First-principles data

hydroxylated m-HfO2(-111) with 2.3 terminal and 2.3 bridging OH groups per nm², reaction O-Ta(NMe2)4* + H2O → O-Ta(NMe2)3(OH)* + HNMe2 (co-reactant's ligand exchange; following O-H* + Ta(NMe2)5 → O-Ta(NMe2)4* + HNMe2; the grafted Ta is bonded to one O and one OH of the surface), 1.31 nm² cell; r2SCAN+rVV10 (remark: not checked against measurements); adsorption energy before reaction (negative if bound) -1.09 eV; reaction energy (from the separated reactants to the separated products) -1.21 eV; reaction energy (from the separated reactants to the separated products, at the best site found) -1.54 eV; reaction energy (from the separated reactants to the adsorbed products, before desorption) -0.43 eV
the aqueous equilibrium [Bi(C6H4O2)(H2O)3]⁺ ⇌ [Bi(C6H4O2)(OH)(H2O)2] + H⁺, ligand, in any protonation state: catecholate; ωB97M-V/SMD//B3LYP-D4 with no outer waters and a literature proton hydration energy (remark: this method missed its lab check; the method's mean absolute error on like measurements is 4.1 log units); pKa at 25 °C 1.2; standard Gibbs energy of reaction at 25 °C 7.0 kJ/mol
bare Ag(111), ordered monolayer of the phosphonic acid C11H25O4P (R-PO(OH)2 → RPO3H* + ½ H2, R = 11-hydroxyundecyl); r2SCAN+rVV10 on rev-vdW-DF2 geometries (remark: not checked against measurements; a small difference, which magnifies errors); reaction energy per added molecule (on going from 3.47 to 3.97 per nm², negative if favourable) -2.9 eV; reaction energy per added molecule (on going from 3.97 to 4.63 per nm², negative if favourable) -2.3 eV
fluorine at the Σ5 (310)[001] symmetric tilt grain boundary in bcc tantalum, one solute atom per 1.04 nm²; RPBE (remark: the same calculation in r2SCAN missed its lab check); segregation energy from an interstitial site in bulk Ta (negative if bound) (most stable site) -1.13 eV
amorphous gallium zinc oxide with an atomic Ga:Zn ratio of 1:1, O atom (bonded to 1 Ga and 3 Zn; 3.20 Å from the defect) at an O vacancy holding two H (charge +2; as one H on metal and a hydroxyl; the missing O was bonded to 1 Ga and 2 Zn; nearest metals Ga at 1.7 Å, Zn at 2.1 Å, Zn at 2.1 Å, Zn at 2.9 Å and Zn at 3.8 Å); LAK on r2SCAN geometries (remark: such values missed their lab check; a learned potential made the glass); quadrupole coupling C_Q of ¹⁷O 1.37 MHz
amorphous phase of In-Ga-Zn-O with 2:1:2 cation stoichiometry, O atom (bonded to 2 In and 1 Zn; 3.11 Å from the defect) at interstitial H (charge -1; as H on metal; nearest metals Zn at 1.6 Å, Ga at 2.9 Å, In at 3.0 Å, Zn at 3.0 Å and In at 3.5 Å); LAK on r2SCAN geometries (remark: such values missed their lab check; a learned potential made the glass; usually not the lowest form at this charge); quadrupole coupling C_Q of ¹⁷O 5.64 MHz
titanium diboride (P6/mmm, no. 191), Ge substitutional on B (GeB), rich limits set by the pure elements or spontaneous vacancies, ignoring other compounds; r²SCAN (remark: not checked against measurements; may not be converged with the cell's size); solution energy (Ti-rich, Ge from bulk Ge) 2.82 eV; solution energy (B-rich, Ge from bulk Ge) 4.50 eV
the reaction HBr* → Br* + H* on Si-terminated Mo3Si(110) precovered with 7.4 Br per nm², 1.35 nm² cell; harmonic transition-state theory on r2SCAN+rVV10//rev-vdW-DF2 (remark: the same calculation in rev-vdW-DF2 missed its lab check on clean surfaces' barriers; the layer rearranges into a higher form than its reference, and a lower one may exist); log10 of the forward rate constant in s⁻¹ (200 °C) 2.0; log10 of the forward rate constant in s⁻¹ (300 °C) 3.8; log10 of the forward rate constant in s⁻¹ (400 °C) 5.0; log10 of the backward rate constant in s⁻¹ (300 °C, per site at unit coverages) 3.4; log10 of the reaction probability per collision from the gas (300 °C, if the layer doesn't block it) -8.4
Pt(CH3)2(CO)2 adsorbed on silicon-terminated PtSi(011) (lattice axes b < a < c) with a precoverage of 17.7 Pt per nm², 1.58 nm² cell; RPBE//rev-vdW-DF2 (remark: the same calculation in rev-vdW-DF2 missed its lab check on clean surfaces; an adsorbed state may be short-lived; it may split as it lands); adsorption energy (negative if bound) -0.79 eV
an O vacancy near the interface of amorphous HfO2 on amorphous In2O3, 4.1 Å into the amorphous HfO2 from interface 1, at a site bonded to 4 Hf, Fermi level at the VBM of amorphous In2O3, against O2 molecules; HISS (remark: one site in one model; not checked against measurements); formation energy (charge 0) 6.60 eV
CoCl adsorbed on Si-terminated CoSi2(111) precovered with 3.6 N(CH3)2 per nm², 1.12 nm² cell; rev-vdW-DF2; shortest bond from adsorbate Co to surface Si 2.27 Å; shortest bond from adsorbate Co to surface Co 2.57 Å; Co-Cl bond length within the adsorbate 2.19 Å
GeO2 on Ge(001), Ge atom (bonded to 1 H at 1.62 Å and 3 Ge at 2.44 Å; bonded to the added H; 3.9 Å into the Ge from the interface) at interstitial H (charge -1; 5.0 Å into the Ge from the interface) in a stack; HSE06 ΔSCF (remark: atoms' shifts narrowly missed their lab check; one small model of the interface); core-level Ge 2p binding-energy shift (relative to the mean line inside the Ge without the defect) -0.44 eV